Simulation summary

Calculations on a vdW bilayer of In2S3 with α-In2Se3-type layers stacked AcBbA BcCaB and their four-coordinate sides in contact (2 GPa pressure applied perpendicular to the layers, first letter is the lowest site, anion sites in capitals) with DFT (LDA) (remark: not checked against measurements; a layer's own planes slip at some shifts, so it may keep its form only by symmetry) yield a valence band maximum with respect to the top-surface vacuum level of -7.185 eV and a conduction-band minimum (CBM) measured from the upper-surface vacuum level of -6.247 eV.